Simulation summary

| Crystal | Space group | System | Method | Work function [eV] |
|---|---|---|---|---|
| rhombohedral V3Mo3Sb2 | R32 | (11-20) face, top layer 2 Sb, then 2 V | DFT-r2SCAN | 4.59 |